Simulation summary

Q: What does M06-SX give for Cs2SnBrCl3I2 (Fmm2) (remark: doubtful: it includes the strain energy of another functional's geometry)?
A: The energy of mixing from Cs2SnBr4I2 and Cs2SnCl4I2 in the I4/mmm structure is 3.230 meV/atom.

Task: estimate the SCAN+rVV10 result for Cs$_2$SnBr$_3$ClI$_2$ (Fmm2) (remark: doubtful: it includes the strain energy of another functional's geometry).
Answer: energy of mixing from Cs2SnBr4I2 and Cs2SnCl4I2 in the I4/mmm structure 2.351 meV/atom